Computed values

According to PET-OMat-S (machine-learned potential), NaSrSCl (R3m) has a VRH shear modulus G of 14.10 GPa, a Hill Young's modulus E$_H$ of 35.62 GPa, an elastic modulus C$_{11}$ of 56.18 GPa, an elastic modulus C$_{12}$ of 18.44 GPa, an elastic modulus C$_{13}$ of 11.75 GPa and an elastic modulus C$_{33}$ of 36.41 GPa.